Calculated properties

rutile GeO2 (space group P42/mnm, #136), Tc atom occupying a Ge lattice site (TcGe), charge 0, spin 3/2, about D2h symmetry, nucleus: Ge with 6 O at 1.88 to 1.90 Å, 3.45 Å from the atom with the most spin, mean of 4 alike
functional: r²SCAN on HSE06 geometries
remark: the isotropic part lacks core polarization
isotropic ⁷³Ge hyperfine coupling a: -2.45 MHz
axial ⁷³Ge hyperfine coupling b (A∥ = a + 2b): -0.13 MHz

diamond-cubic Ge (space group Fd-3m), C on Ge's site next to N on Ge's site, at the measured lattice, charge -2, spin 1/2, about C1 symmetry, nucleus: Ge with 4 Ge at 2.45 to 2.54 Å, 5.61 Å from the atom with the most spin
functional: HSE06 hybrid DFT
remark: probably depends on the cell's size; rough, as it's sensitive to the k-mesh; the isotropic part lacks core polarization
isotropic ⁷³Ge hyperfine coupling a: -26.2 MHz
axial ⁷³Ge hyperfine coupling b (A∥ = a + 2b): -3.55 MHz

zinc-blende GeSi, Sn-vacancy pair (SnGe–VSi), an ordered alloy, charge 0, spin 1, about C3v symmetry, nucleus: Ge with 4 Si at 2.40 to 2.44 Å, 4.04 Å from the atom with the most spin, mean of 3 alike
functional: DD-PBE0 on HSE06 geometries
remark: the ground state is unsure; probably depends on the cell's size; the isotropic part lacks core polarization
isotropic ⁷³Ge hyperfine coupling a: -2.16 MHz
axial ⁷³Ge hyperfine coupling b (A∥ = a + 2b): -0.61 MHz